Computed values

| Formula | Space group | Case | Functional | Remark | Result |
|---|---|---|---|---|---|
| hexagonal niobium disilicide | P6222 | Si_i center | PBEsol + dilute-defect thermodynamics | not checked against measurements | effective formation energy at low temperature (stoichiometric crystal) 3.45 eV |
| biaxially strained (+1.5%) clean Si(001)-(2×1) | - | reaction BH3(g) → BH2* + H* (dissociative adsorption) at the two atoms of one dimer (bare Si and bare Si), slab model with a 2.44 nm² lateral cell | rev-vdW-DF2//r2SCAN+rVV10 | r2SCAN+rVV10 missed its lab check on barriers | activation barrier (from the adsorbed state) 0.06 eV; transition-state energy (relative to the separated reactants) -1.93 eV; reverse barrier 0.03 eV |
| tetragonal moly disilicide | I4/mmm | free-standing 0.59 nm thick (101) film, 6-atomic-layer slab, both surfaces Si-terminated, unrelaxed spacing of 0.99 Å to the subsurface Mo layer, T = 300 K, transport along [010] | PBEsol + non-self-consistent spin-orbit coupling on rescaled r2SCAN geometries | not checked against measurements | ballistic conductance per width 5.13 G₀/nm; ballistic conductance per cross-sectional area 0.672 ×10¹⁵ S/m²; ratio to the bulk's ballistic conductance per area 5.74; ratio to the bulk's conductivity (at the same constant relaxation time) 4.10 |
| tetragonal P42/nmc ZrO2 with Ga and Ta substituting 12.5% and 12.5% of the cations, respectively | - | fully relaxed Zr24Ga4Ta4O64 supercell, one special quasi-random structure | r2SCAN+rVV10 | not checked against measurements; the tetragonal cell is distorted, and is tetragonal only on average | mean optical permittivity 5.03 |
| NH3 adsorbed on bare Ti(0001) | - | coverage 0.84 per nm², intact | vdW-DF2 | the same calculation in r2SCAN+rVV10 missed its lab check | adsorption energy (negative if bound) -1.05 eV |
| single Se atom on a freestanding h-BN monolayer with one N vacancy | - | the relaxed defect's two sides differ, and one is called the upper | RPBE-D3(0) on r2SCAN+rVV10 geometries | barely checked against measurements | binding energy (at its deepest site, against the free atom, positive if bound) 4.45 eV; energy relative to an adatom on the pristine sheet (at its deepest site) -4.04 eV |
| gas-phase dissociative electron attachment e⁻ + BuPO3H2 → nBu + PO(OH)2⁻ | - | parent molecule: butylphosphonic acid | CCSD(T)//ωB97X-D3(BJ) | not checked against measurements | thermochemical threshold energy at 0 K 1.54 eV |
| CH3C(CH2)CH3* → CH3C(CH2)CH2* + H* on the Si-terminated tetragonal WSi2(112) surface | - | - | rev-vdW-DF2 | this method missed its lab check | activation barrier from the adsorbed reactant 0.66 eV; energy of the transition state relative to the gas-phase reactant -0.59 eV |
| orthorhombic calcium monosilicide | Cmcm | Ca on Si's site paired with one Si vacancy | r²SCAN | this method missed its lab check on diffusion in compounds; uses lower magnetic states in which it wasn't relaxed | effective formation energy (stoichiometric crystal at 300 °C) 3.72 eV |
| gaseous ZrCl3 | - | - | PBE0-D3(BJ) | - | dipole moment 0.00 D; HOMO energy -6.25 eV; calculated HOMO-LUMO gap 3.61 eV; zero-point energy 8.6 kJ/mol; standard entropy at 298 K 342 J/(mol K); harmonic wavenumber of the strongest infrared band 423 cm-1 |
| gaseous SiMe2(OEt) | - | name: ethoxodimethylsilicon | ωB97M-V without VV10//ωB97X-D3(BJ) | - | dipole moment 1.00 D |
| porous organosilicate glass (SiCOH) with a CH3:Si ratio of 2:3 (Si27C18O45H54 model) | - | one Xe atom, one amorphous cell, at the diffusion path's bottleneck, nearest atom 2.52 Å from its center in the gas-free matrix, minimum penetrant–matrix distance Xe–H 3.04 Å | r2SCAN on r2SCAN+rVV10 geometries | not checked against measurements; the glass is a bond-switching model; the top is approximate, as no saddle converged | barrier to permeation (highest point of the easiest path through the glass, relative to the free gas) 0.06 eV; barrier to diffusion (highest point of the easiest path through the glass, relative to the lowest site) 0.10 eV |
| RuAl(110) (clean surface) | - | Cl atom (in Cl3MoO; bonded to Mo) of reacted MoOCl4 (split into Cl3MoO (on Al and Ru) and Cl (on Al and Ru)), coverage = 1.00/nm2 | r2SCAN+rVV10 | other products may be lower | bond length Cl-Mo 2.30 Å; height above the adsorbate-free surface's top heavy atom 3.8 Å |
| clean Co(0001) surface | - | HfCl4 adsorbed on a full inhibitor layer of butanal (bound by butanal → C4H7O* + ½ H2; 6.1 per nm²), 1.47 nm² of surface per supercell | optB88-vdW//r2SCAN+rVV10 | not checked against measurements | molecular adsorption energy (negative if bound) -0.47 eV |
| InGaZnO4 quenched into the amorphous state at 270 K ps⁻¹ | - | Zn atom (bonded to 4 O; 3.17 Å from the defect) at interstitial H (charge +1; as a hydroxyl; nearest metals In at 2.6 Å, In at 2.7 Å, In at 2.8 Å, Ga at 2.8 Å and Zn at 2.9 Å) | HSE06 on r2SCAN geometries | such values missed their lab check; a learned potential made the glass; includes a lasting rearrangement of the glass; the sign means little, as η is near 1 | quadrupole coupling C_Q of ⁶⁷Zn -19.1 MHz |
| ScAl7N8 | Cm | interstitial Ti, an ordered alloy | HSE06 | - | distance from the Ti atom to its nearest neighbour, N (charge +4) 1.83 Å; distance from the Ti atom to its nearest neighbour, N (charge +3) 1.90 Å; distance from the Ti atom to its nearest neighbour, N (charge +2) 2.09 Å; distance from the Ti atom to its nearest neighbour, N (charge +1) 2.20 Å; distance from the Ti atom to its nearest neighbour, N (charge 0) 2.17 Å; distance from the Ti atom to its nearest neighbour, N (charge -3) 1.99 Å |
| a-SiO2 with a surface OH coverage of 4.1 per nm² | - | reaction O-H* + Hf(NMe2)4 → O-Hf(NMe2)3* + HNMe2 (Hf(NMe2)4 = tetrakis(dimethylamido)hafnium) at a full inhibitor layer of benzotriazole (bound by benzotriazole + OH* → C6H4N3* + H2O; 2.1 per nm²), A = 1.45 nm², P = 10 Pa | transition-state theory on r2SCAN+rVV10 | not checked against measurements; one patch of a glass that a learned potential made; the slab has a lower form; with estimated vibrations | log10 of the net rate per site in s⁻¹, ignoring competing reactions (150 °C) -1.1; log10 of the net rate per site in s⁻¹, ignoring competing reactions (250 °C) -1.8; log10 of the net rate per site in s⁻¹, ignoring competing reactions (350 °C) -2.2 |
| elementary step SiI2(CH3)2* + * → SiI(CH3)2* + I* on Cu(111) | - | - | harmonic transition-state theory on r2SCAN+rVV10//rev-vdW-DF2 | the same calculation in rev-vdW-DF2 missed its lab check on barriers | log10 of the forward rate constant in s⁻¹ (200 °C) 8.4; log10 of the forward rate constant in s⁻¹ (300 °C) 9.2; log10 of the forward rate constant in s⁻¹ (400 °C) 9.8; log10 of the reaction probability per collision from the gas (300 °C) -0.1 |
| the aqueous conversion of [HfCl(OH)2(H2O)4]⁺ (pentagonal bipyramidal, singlet) to [HfCl(OH)2(H2O)3]⁺ (octahedral, singlet) | - | balanced by liquid water | r2SCAN-D4/SMD//B3LYP-D4 with no outer waters | not checked against measurements | standard Gibbs energy change at 25 °C -9.1 kJ/mol |
| cubic indium(III) phosphide | F-43m | compressed along the [111] axis, cell otherwise free to relax | r²SCAN | - | true compressive stress (at 0.8% compressive strain) 0.89 GPa; true compressive stress (at 2% compressive strain) 2.24 GPa; true compressive stress (at 4% compressive strain) 4.49 GPa; true compressive stress (at 6% compressive strain) 6.62 GPa; true compressive stress (at 8% compressive strain) 8.72 GPa; true compressive stress (at 10% compressive strain) 10.7 GPa |
| complexation reaction [Cu(H2O)4]⁺ + C2H2O2S²⁻ → [Cu(C2H2O2S)(H2O)2]⁻ + 2 H2O in water | - | ligand, in any protonation state: thioglycolate | PBE0-D3(BJ)/SMD//B3LYP-D4 with 12 explicit outer waters | the same calculation in ωB97M-V/SMD missed its lab check; the method's mean absolute error on like measurements is 2.2 log units | log10 of the binding constant at 25 °C 12.8 |
| amorphous Al2O3 with 7.2 OH per nm² | - | reaction [C6H6N]* + MoCp2H2 → H* + [C6H6N]MoH(C5H5)2 (MoCp2H2 = bis(cyclopentadienyl)dihydridomolybdenum) at a full inhibitor layer of aniline (bound by aniline + OH* → C6H6N* + H2O; 4.5 per nm²), less one molecule per cell,, 1.11 nm² cell | HSE06-D3(BJ)//r2SCAN+rVV10 | not checked against measurements; one patch of a glass that a learned potential made; the slab has a lower form | reaction energy (from the separated reactants to the separated products) 1.82 eV |
| Al(N(CH3)2)Cl* decomposition to AlCl* and N(CH3)2* on the Al termination of Al3Ta(110) | - | - | optB88-vdW//rev-vdW-DF2 | this method puts whole depositions too far uphill | reaction energy (each species adsorbed separately) 0.66 eV |
| amorphous In-Ga-Zn oxide (In:Ga:Zn = 1:2:1) | - | Zn atom (bonded to 4 O; 2.46 Å from the defect) at interstitial H (charge -1; as a hydroxyl; nearest metals Zn at 2.5 Å, Zn at 2.5 Å, Zn at 2.5 Å, Ga at 3.2 Å and Ga at 3.2 Å) | r²SCAN | such values missed their lab check; a learned potential made the glass; metals trap two of the electrons, and in HSE06 such forms are almost never as stable as charge +1; includes a lasting rearrangement of the glass | quadrupole coupling C_Q of ⁶⁷Zn 25.7 MHz; field-gradient asymmetry η 0.57 |
| Al(CH3)2ClF adsorbed on the Al/Rh-terminated RhAl(110) surface | - | - | rev-vdW-DF2 | - | net Bader charge on the adsorbate -0.77 e; work function change on adsorption (one adsorbate per 1.01 nm²) -0.08 eV; highest harmonic wavenumber of the adsorbate 3012 cm-1 |
| 4H-carborundum | - | C_i-B_C, polytype 4H, defect charge -1, C position with 4-fold Si coordination at 1.89 Å | r²SCAN | - | Bader charge of C (mean over 2 atoms 3.0 Å from the defect's centre) -2.71 e; Bader charge of C (one atom 3.1 Å from the defect's centre) -2.76 e; Bader charge of C (mean over 2 atoms 3.2 Å from the defect's centre) -2.75 e; Bader charge of C (one atom 3.3 Å from the defect's centre) -2.75 e; Bader charge of C (mean over 2 atoms 3.5 Å from the defect's centre) -2.73 e; Bader charge of C (one atom 4.6 Å from the defect's centre) -2.65 e |
| zinc-blende boron monoarsenide | - | Fe_B center, charge 0, 1 unpaired e⁻, defect conc. 1E20/cm³ | PBEsol (partly with r2SCAN force constants) + T-matrix and Boltzmann transport | the same calculation in r2SCAN missed its lab check; leaves out scattering by the defect's spin or reorientation; rough, as its spin state depends on the k-points | mean phonon-defect scattering rate (1.5 THz) 200 ns⁻¹; mean phonon-defect scattering rate (2 THz) 330 ns⁻¹; mean phonon-defect scattering rate (3 THz) 60 ns⁻¹; mean phonon-defect scattering rate (4 THz) 130 ns⁻¹; mean phonon-defect scattering rate (6 THz) 71 ns⁻¹; mean phonon-defect scattering rate (8 THz) 52 ns⁻¹ |
| a-HfO2 with a surface OH coverage of 6.7 per nm² | - | reaction O-H* + SiMe3(NEt2) → O-SiMe3* + HNEt2 (SiMe3(NEt2) = (diethylamino)trimethylsilane), 1.19 nm² of surface per supercell | r2SCAN+rVV10 | one patch of a glass that a learned potential made | length of the new Si-O bond in the product 1.68 Å |
| bimolecular gas-phase abstraction step SiCl3 + NbF5 → SiCl3F + NbF4 | - | - | transition-state theory with Eckart tunneling on PBE0-D3(BJ)//ωB97X-D3(BJ) | not checked against measurements | log10 of the rate constant in cm³ molecule⁻¹ s⁻¹ (100 °C, high-pressure limit) -16.1; log10 of the rate constant in cm³ molecule⁻¹ s⁻¹ (200 °C, high-pressure limit) -15.9; log10 of the rate constant in cm³ molecule⁻¹ s⁻¹ (300 °C, high-pressure limit) -15.7; log10 of the rate constant in cm³ molecule⁻¹ s⁻¹ (400 °C, high-pressure limit) -15.6 |
| antipolar orthorhombic (Pbca) ZrO2 with La on 6.25% of the cation sites and compensating vacancies on 1.56% of the O sites, with the dopants filling adjacent cation planes in turn, normal to the polar phase's b axis | - | relaxed lattice, Zr30La2O63 simulation cell | r2SCAN+rVV10 | - | effective coordination number of La 6.8; mean bond length of La 2.409 Å; effective coordination number of Zr 6.7; mean bond length of Zr 2.147 Å; effective coordination number of O 3.3; mean bond length of O 2.151 Å |
| a-In–Ga–Zn–O with cation ratio In:Ga:Zn = 4:1:1 | - | O atom (bonded to 3 In; 2.68 Å from the defect) at an O vacancy (charge +2; the missing O was bonded to 4 In; nearest metals In at 2.2 Å, In at 2.2 Å, In at 2.7 Å, In at 3.4 Å and In at 3.7 Å) | r²SCAN | such values missed their lab check; a learned potential made the glass; includes a lasting rearrangement of the glass | quadrupole coupling C_Q of ¹⁷O 4.76 MHz; field-gradient asymmetry η 0.56 |
| non-crystalline Ga2O3 | - | O atom (bonded to 4 Ga at 1.83 to 2.13 Å), defect-free quenched configuration #2 | LAK on r2SCAN geometries | such values missed their lab check; a learned potential made the glass | quadrupole coupling C_Q of ¹⁷O -3.08 MHz |